Calculated properties

Formula; Case; Theory; Remark; co-adsorption energy of both molecules before reaction (negative if bound) [eV]
β-Si3N4(0001) surface with 6.0 NH2 and 6.0 NH groups per nm²; "etch step (*N)SiF3 + HF(g) + H2O(g) → *NH + H2O(g) + SiF4(g) (HF breaking the last Si-N back bond, with H2O as the proton's relay; once the site has reacted with 2 HF; the site also has a dative bond), A = 1.50 nm² per surface cell"; r²SCAN+rVV10; "not checked against measurements; a proton is already shared or passed in the adsorbed state; the reference surface relaxed to a lower form"; -1.58